Computed values

HfC (R3m); PBE; volumetric mass density 9.944 g cm⁻³; average nearest-neighbor distance 2.169 Å; unit-cell parameter a 3.623 Å; cell parameter along the c axis 92.36 Å; mean distance between the hafnium site and the 4 closest atoms 2.181 Å [observed: HfC (rock salt, Fm-3m): density 12.67 g/cm³ (theoretical density)]
CaFe2PAs (I4mm); PBEsol; unit-cell parameter a 3.867 Å; cell parameter along the c axis 9.984 Å; volumetric mass density 5.730 g cm⁻³; average nearest-neighbor distance 2.378 Å; distance from phosphorus to the closest atom in its first coordination shell 2.182 Å; maximum first-shell P–neighbour separation r_max 2.182 Å
Sn4S5Se3 (Cm), -1% biaxial strain in the (001) plane; PET-MAD-S 1.6 (machine-learned potential); elastic strain energy 1.532 meV atom⁻¹; mean in-plane stress σ_∥ (positive = tensile) -1.022 GPa
HgMg4S3Se2 (R3m); HSE06; theoretical band gap 1.81 eV
MgZr2N3Br (P4/mmm); PET-OMAD-S (machine-learned potential); B_0 140 GPa
Cs2SiBrI5 (I4mm); PBEsol (remark: without LO-TO splitting); highest-frequency Γ mode without LO–TO splitting 311 1/cm
LaAlTa2O8 (C2), -1% biaxial strain in the (100) plane; PBE; maximum first-shell Ta–neighbour separation r_max 2.069 Å; (100) out-of-plane strain 0.419 %
Sn4S2TeSe (Pm), +2.4% biaxial strain in the (001) plane; mBJ; directional harmonic mean hole mass ⟨1/m_h*⟩⁻¹ 0.612 mₑ
BaAlGaO3F2 (P-62c); revPBE (remark: doubtful: it includes the strain energy of another functional's geometry); heat of formation -2.71 eV/atom
Cd2PbSe3 (I-4m2); PBE+D3(BJ) (remark: without LO-TO splitting); highest-frequency Γ mode without LO–TO splitting 178 1/cm
ZrSnS4 (P2/m), at 0.5 GPa; PBE+D3(BJ); maximum first-shell Zr–neighbour separation r_max 2.601 Å; volumetric strain -1.463 %
cubic Ni4N; PBEsol; mean density of states in a window of roughly ±0.2 eV centred on E_F 1.535 states/eV per atom; spin polarization ratio near the Fermi energy -45.63 %; highest spin moment of any atom 0.664 μB; energy per atom referenced to the P-43m structure -119.9 meV atom⁻¹
NaAgBrI (R3m); PBE0@PBE; theoretical band gap 3.75 eV
CaPbSn2O6 (P4/mmm); PBEsol; electron effective mass m* 0.24 mₑ
Sr2BiNbO6 (Pmm2); revTPSS (remark: doubtful: it includes the strain energy of another functional's geometry); heat of formation -2.30 eV/atom
W2MoO9 (P-3m1), -1.2% biaxial strain in the (11-20) plane; PBEsol; (11-20) out-of-plane strain 0.959 %